* SrTiO3–CaZrO3 perovskite superlattice with (111) orientation, 2 and 2 cation planes in turn, stress-free, space group R3: DFT-PBEsol (remark: not checked against measurements) lowest zone-centre optical mode frequency (40-atom cell, LO–TO splitting neglected) 77 cm⁻¹, highest zone-centre optical phonon frequency in the 40-atom cell without LO-TO splitting 811 cm⁻¹